ordered BaScAs$_{0.5}$P$_{0.5}$ (Imma) was studied in HSE03, where its density of states within about 0.4 eV of the Fermi level equals 0.722 states/eV per atom.
Within r2SCAN, Lu3ScHf2C4 (C2) is found to have a density of states within about 0.4 eV of the Fermi level of 0.351 states/eV per atom, a highest zone-centre vibration of the computed cell of 621.2 cm⁻¹ and an energy of mixing from Sc2HfC2 and Lu2HfC2 in the Immm structure of 5.003 meV/atom.